DFT results

HSE06 run on amorphous gallium zinc oxide with an atomic Ga:Zn ratio of 2:1, O vacancy (charge +1; the missing O was bonded to 3 Ga; nearest metals Ga at 1.8 Å, Ga at 1.9 Å, Ga at 2.7 Å, Ga at 3.4 Å and Zn at 3.4 Å) (remark: not checked against measurements; a learned potential made the glass) finished: E(q) − [E(q+1) + E(q−1)]/2 (positive means charge state q is never stable) = 0.55 eV
HSE06 run on amorphous indium zinc oxide with an atomic In:Zn ratio of 1:3, O vacancy holding one H (charge 0; as H on metal; the missing O was bonded to 2 In and 2 Zn; nearest metals Zn at 2.0 Å, In at 2.1 Å, In at 2.4 Å, Zn at 3.0 Å and Zn at 3.1 Å) (remark: not checked against measurements; a learned potential made the glass) finished: E(q) − [E(q+1) + E(q−1)]/2 (positive means charge state q is never stable) = 1.30 eV
HSE06 run on non-crystalline InGaZnO4, O vacancy (charge +1; the missing O was bonded to 2 Ga and 1 Zn; nearest metals Ga at 1.1 Å, Zn at 2.1 Å, Ga at 2.8 Å, Ga at 3.0 Å and Ga at 3.2 Å) (remark: not checked against measurements; a learned potential made the glass) finished: E(q) − [E(q+1) + E(q−1)]/2 (positive means charge state q is never stable) = 1.09 eV
HSE06 run on amorphous mixed oxide of indium, gallium and zinc in the atomic proportions 3:1:1, O vacancy (charge +1; the missing O was bonded to 3 In and 1 Ga; nearest metals In at 1.9 Å, Ga at 2.0 Å, In at 2.7 Å, In at 2.7 Å and In at 3.6 Å) (remark: not checked against measurements; a learned potential made the glass) finished: E(q) − [E(q+1) + E(q−1)]/2 (positive means charge state q is never stable) = 0.94 eV
HSE06 run on amorphous In-Ga-Zn oxide (In:Ga:Zn = 5:1:6), O vacancy (charge +1; the missing O was bonded to 1 In, 1 Ga and 2 Zn; nearest metals Zn at 1.8 Å, Zn at 1.8 Å, In at 2.6 Å, Ga at 2.9 Å and Zn at 3.5 Å) (remark: not checked against measurements; a learned potential made the glass; it may ionize in a larger cell) finished: E(q) − [E(q+1) + E(q−1)]/2 (positive means charge state q is never stable) = 0.52 eV
HSE06 run on amorphous In-Ga-Zn oxide (In:Ga:Zn = 1:1:2), O vacancy holding two H (charge +1; as two H on metals; the missing O was bonded to 1 Ga and 2 Zn; nearest metals Ga at 1.9 Å, Zn at 2.0 Å, Zn at 2.2 Å, Zn at 3.2 Å and Ga at 3.3 Å) (remark: not checked against measurements; a learned potential made the glass; the structure isn't a minimum in HSE06) finished: E(q) − [E(q+1) + E(q−1)]/2 (positive means charge state q is never stable) = 2.52 eV
HSE06 run on amorphous gallium zinc oxide with an atomic Ga:Zn ratio of 1:1, O vacancy holding one H (charge 0; as H on metal; the missing O was bonded to 2 Ga and 1 Zn; nearest metals Zn at 1.9 Å, Ga at 1.9 Å, Ga at 2.3 Å, Zn at 3.3 Å and Ga at 3.3 Å) (remark: not checked against measurements; a learned potential made the glass) finished: E(q) − [E(q+1) + E(q−1)]/2 (positive means charge state q is never stable) = 1.42 eV
HSE06 run on amorphous indium gallium oxide with an atomic In:Ga ratio of 1:2, O vacancy holding one H (charge 0; as H on metal; the missing O was bonded to 3 In and 1 Ga; nearest metals Ga at 1.8 Å, In at 2.2 Å, In at 2.4 Å, In at 2.8 Å and Ga at 3.0 Å) (remark: not checked against measurements; a learned potential made the glass) finished: E(q) − [E(q+1) + E(q−1)]/2 (positive means charge state q is never stable) = 1.01 eV